DFT results

compound	symmetry	system	method	Seebeck coefficient (1e+18 cm⁻³ doping, 300 K) [μV/K]	Seebeck coefficient (1e+19 cm⁻³ doping, 300 K) [μV/K]	Seebeck coefficient (1e+20 cm⁻³ doping, 300 K) [μV/K]	Seebeck coefficient (1e+21 cm⁻³ doping, 300 K) [μV/K]
Pt5PbSi	P4/mmm	holes	HSE06 + SOC	0	0	1	3